Calculated properties

With GGA-PBEsol, we obtain for F in an interstitial site at the (101̄2) twin boundary of WC-structured TaN (0.69 nm² per solute atom) (remark: not checked against measurements) a Rice-Wang change in work of separation per solute atom, solute left in its as-cleaved position (negative if embrittling) of -2.19 eV.

Calculations on Si-N bond breaking by aqueous N(CH₃)₄⁺/OH⁻ etchant in the Si nitride model cluster Si(NH₂)₂(OH)-N(SiH₃)₂ (associative route in 1 M pre-associated etchant with 3 extra explicit solvent waters) with ωB97M-V/SMD//B3LYP-D4 (remark: this method missed its lab check) yield an electronic energy of the reactant complex relative to the isolated reactants of -83.6 kJ mol⁻¹, an Eel(TS1) − Eel(separated reactants) for Si–O bond formation with H transfer of -26.8 kJ mol⁻¹, a ΔE_elec of the intermediate (adduct) vs. separated reactants of -74.5 kJ mol⁻¹, an electronic energy of the second transition state (Si–N bond breaking with hydrogen transfer) with respect to the isolated reactants of -35.5 kJ mol⁻¹ and an electronic energy of the post-reactive complex measured from the reactants at infinite separation of -96.6 kJ mol⁻¹.

Calculations on the reaction N2H4* → NH2NH* + H* on Ir(111) precovered with 3.1 acac per nm² (1.61 nm² cell, acac: acetylacetonate) with optB88-vdW//rev-vdW-DF2 (remark: the same calculation in rev-vdW-DF2 missed its lab check on clean surfaces' barriers; the layer has a lower arrangement that the search missed; the barrier may be too high, as the path starts above the reactants' lowest state; the search may have missed a lower arrangement of the layer; the clean surface's cell may differ in width) yield a transition-state energy relative to that on the clean surface, both referenced to the gas phase of 0.49 eV.

Calculations on hydrolysis of the Ge–S bond in the GeS₂ cluster model GeH₂(OH)-SGeH₃ by H2O in aqueous solution (pure water, 3 explicit water molecules added, via the associative pathway) with ωB97M-V/SMD//B3LYP-D4 (remark: this method missed its lab check; no saddle was found, so a constrained structure stands in for it) yield an Eel(TS2, Ge–S cleavage) − Eel(separated reactants) of 40.3 kJ mol⁻¹.

Calculations on a Hf atom (bonded to 1 H at 1.90 Å and 6 O at 1.98 to 2.50 Å; bonded to the added H; 3.5 Å into the amorphous HfO2 from the interface) at interstitial H (charge -1; 2.9 Å into the amorphous HfO2 from the interface) in a stack of amorphous HfO2 on amorphous SiO2 with r2SCAN ΔSCF on HSE06 geometries (remark: atoms' shifts narrowly missed their lab check; one small model of the interface; includes a wider rearrangement of the stack; the frozen core made Hf's shifts 21% too large in test molecules) yield a Hf 4f chemical shift from the average binding energy in the bulk-like region of the amorphous HfO₂ in the absence of the defect of -0.46 eV.

Calculations on Ta substituted for one Si atom 0.3 Å below the Si-terminated C49-TiSi₂(021) surface (setting with a < c < b) with r2SCAN+rVV10 on rescaled rev-vdW-DF2 geometries (remark: the same calculation in rev-vdW-DF2 missed its lab check on pure metals; the real surface would probably be partly covered by its own adatoms) yield a substitution energy E_sub (Ta on the Si site, elemental solid reference states) of 2.02 eV and an energy of segregation from the corresponding site 5.1 Å deep to this site (negative if favorable) of -0.32 eV.

With GGA-PBEsol, we obtain for the band of the antisymmetric deformation of SnH3 bonded to Si (2 modes per cell) at the reacting site after the step SnH4(g) → SnH3* + H* (at two bonded surface atoms (bare Si and bare Si)) on otherwise H-covered Si(110) (1.3 nm² cell) (remark: not checked against measurements; the product may have lower forms; rough, from few k-points) a sum of the two in-plane components of the infrared intensity per cell of 130 km/mol.

With TASK, we obtain for substitutional Ga on the As site near the interface of HfO₂ on GaAs(110) (3.1 Å deep in GaAs, measured from interface 1 (upper (110) face of GaAs against HfO₂), 4 Ga neighbours) (remark: one site in one model; one charge is only metastable; includes a wider rearrangement of the stack; not converged with the cell's size; the same calculation in HSE06 missed its lab check) an E(+2/+1) − EV, with EV of GaAs of -0.25 eV and an E(+2/0) − EV, with EV of GaAs of -0.14 eV.

With r2SCAN+rVV10, we obtain for the etch step (*Ge)(*Si)SiCl2 + Cl(g) → (*Ge)SiCl3 + *Si• (Cl• breaking the Si-Si back bond; once the site has reacted with 1 Cl2) on Si0.5Ge0.5(100)-(2×1), with one Cl on each dimer atom (1.22 nm² cell) (remark: includes the strain of a crowded layer; one random arrangement of the alloy; the path was followed in a higher electronic state; without the halogen atom's spin-orbit coupling) a zero-point correction to ΔEr, infinitely separated reactants to product of 0.04 eV.

With r2SCAN meta-GGA, we obtain for the Lu-S pair (Lu_Hf–S_O) in monoclinic hafnia (charge +3, at a 3-fold site of O, C1 symmetry, local vibrational mode: the highest of 2, mainly a stretch of O-S) a squared amplitude of the normalised mass-weighted eigenvector on one O atom at a distance of 1.57 Å from the defect S of 0.57 and a fractional contribution of the defect's sulfur atom to the kinetic energy of the mode of 0.36.

Calculations on the reaction O-H* + O-AlMe(OiPr)* → (O)2Al(OiPr)* + CH4 (later ligand exchange; following O-H* + AlMe2(OiPr) → O-AlMe(OiPr)* + CH4; the grafted Al is bonded to one O and one OH of the surface) on a-Ta₂O₅ surface, OH coverage 4.7 nm⁻² (1.27 nm² supercell) with HSE06-D3(BJ)//r2SCAN+rVV10 (remark: not checked against measurements; may be largely strain; one patch of a glass that a learned potential made) yield a reaction energy ΔEr to the isolated products of -0.35 eV, an energy change of reaction up to the adsorbed products of -0.57 eV and a desorption energy of the volatile product of 0.22 eV.

Calculations on gaseous CrCpF (name: (cyclopentadienyl)fluorochromium) with G0W0@ωB97X-D3(BJ)//ωB97X-D3(BJ) (remark: not checked against measurements) yield an electron binding energy of occupied level 7, numbered downward from the highest with degenerate levels taken together of 12.8 eV, an electron binding energy of occupied level 8, numbered downward from the highest with degenerate levels taken together of 13.1 eV, an electron binding energy of occupied level 9, numbered downward from the highest with degenerate levels taken together of 13.4 eV, an electron binding energy of occupied level 10, numbered downward from the highest with degenerate levels taken together of 13.6 eV, an electron binding energy of occupied level 11, numbered downward from the highest with degenerate levels taken together of 13.9 eV and an electron binding energy of occupied level 12, numbered downward from the highest with degenerate levels taken together of 14.2 eV.

Calculations on Ru (ruthenium) (P6₃/mmc) (sheared along [0001] on (112̄0), cell otherwise free to relax) with r2SCAN meta-GGA yield a small-strain shear modulus of 199 GPa.

Calculations on gaseous Sn(NMe2)4 (name: tetrakis(dimethylamido)tin (TDMASn)) with G0W0@ωB97X-D3(BJ)//ωB97X-D3(BJ) (remark: not checked against measurements) yield an electron binding energy of occupied level 14, numbered downward from the highest with degenerate levels taken together of 17.1 eV, an electron binding energy of occupied level 15, numbered downward from the highest with degenerate levels taken together of 19.8 eV, an electron binding energy of occupied level 16, numbered downward from the highest with degenerate levels taken together of 20.4 eV, an electron binding energy of occupied level 17, numbered downward from the highest with degenerate levels taken together of 22.7 eV and an electron binding energy of occupied level 18, numbered downward from the highest with degenerate levels taken together of 27.2 eV.

With ωB97M-V//r2SCAN+rVV10, we obtain for atomic N adsorbed on α-quartz SiO2(10-10) with 7.6 vicinal silanols per nm² (coverage of 0.76 nm⁻²) (remark: the same calculation in r2SCAN+rVV10 missed its lab check; at best metastable, as a reacted form is lower in r2SCAN+rVV10; a bond of the surface opens) an adsorbate binding energy Eb (more negative = stronger binding) of -0.20 eV and a ΔE_ads relative to ½ N₂(g) of 4.81 eV.

Calculations on SiH3(NMe2) adsorbed on β-Si3N4(10-10) with 4.5 NH2 and 4.5 NH per nm² (associative (non-dissociative) adsorption at 0.76 nm⁻²) with RPBE-D3//r2SCAN+rVV10 (remark: not checked against measurements) yield an adsorbate binding energy Eb (more negative = stronger binding) of -0.55 eV.

Calculations on the bimolecular gas-phase exchange HfH₃(CH₃O) + SiH₄ → HfH₄ + SiH₃OCH₃ with ωB97X-D3(BJ) yield an entropy of reaction at 298 K and 1 bar of 3.2 J/(mol K) and a ΔZPE of reaction of -1.0 kJ mol⁻¹.

With r2SCAN+rVV10//rev-vdW-DF2, we obtain for adsorbed SiN(C(CH₃)(NCH₃))(CH₃) on Ni/Si-terminated (010) NiSi (b < a < c) (remark: the same calculation in rev-vdW-DF2 missed its lab check) an E_form using CH₄, NH₃, SiH₄ and H₂ gases as references of 2.48 eV.

Calculations on gaseous AsClBr (name: bromochloroarsenic) with G0W0@ωB97X-D3(BJ)//ωB97X-D3(BJ) (remark: not checked against measurements) yield an electron binding energy of occupied level 1, numbered downward from the highest with degenerate levels taken together of 8.8 eV, an electron binding energy of occupied level 2, numbered downward from the highest with degenerate levels taken together of 11.0 eV, an electron binding energy of occupied level 3, numbered downward from the highest with degenerate levels taken together of 11.2 eV, an electron binding energy of occupied level 4, numbered downward from the highest with degenerate levels taken together of 11.3 eV, an electron binding energy of occupied level 5, numbered downward from the highest with degenerate levels taken together of 11.6 eV and an electron binding energy of occupied level 6, numbered downward from the highest with degenerate levels taken together of 12.5 eV.

Calculations on Mg on Ga's site next to interstitial Be in wurtzite GaN (P63mc) (charge +1, atom: Mg with 4 N at 1.95 to 2.11 Å and 1 Be at 2.26 Å, part of the defect) with r2SCAN meta-GGA yield a ground-state Bader charge of Mg of 1.61 e.

Calculations on Na hopping between interstitial positions in Nb₄N₃ (I4/mmm) with r2SCAN meta-GGA yield a Q_Bader(Na), lowest-energy state of 0.65 e, a magnetic moment of Na in the lowest-energy state of 0 Bohr magnetons, a ground-state relaxation volume of 13.5 Å3, a closest Na-Nb contact in the lowest-energy structure of 2.26 Å and a closest Na-N contact in the lowest-energy structure of 2.34 Å.

With r2SCAN+rVV10, we obtain for the reaction Al-O + H2 → Al-H + H-O of one molecule with one Al-O bond in HfAl₂O₅ in non-crystalline form (at one 1.73 Å bond selected for low product energy, attacked Al coordinated by 4 O, leaving O by 3 Al, Al–O–Al angles of 116° and 125° to the breaking bond) (remark: this method missed its lab check on reaction energies; a learned potential made the glass; other bonds change too; the search is unsure in glasses with a metal; the attacked bond doesn't fully break) a reaction energy relative to the gas-phase molecule and the pristine glass (negative = exothermic) of 0.62 eV.

With PBEsol on r2SCAN geometries, we obtain for an extra Ag atom in amorphous GeSe2 (charge -1, Fermi level at mid-gap, mean over cells' lowest sites) (remark: not checked against measurements; a learned potential made the glass; the guest binds to a flaw of the glass in some cells) an E_sol (ref. bulk Ag) of -0.01 eV and a solution energy relative to a free Ag atom of -3.09 eV.

Calculations on the oxidation of the Si–H bond in the silicon cluster model Si(SiH₃)₃–H by HO₂⁻ in aqueous solution (with 4 extra water molecules treated explicitly, 1 mol L⁻¹ etchant, oxidation via a multistep mechanism) with ωB97M-V/C-PCM//B3LYP-D4 (remark: this method missed its lab check; probably too high, as this functional overestimates saddles with a long O-O bond) yield a Gibbs energy at 25 °C of the 2nd TS (forming bond H–O, breaking bonds Si–H and O–O) minus that of the separated reactants of 92.0 kJ mol⁻¹.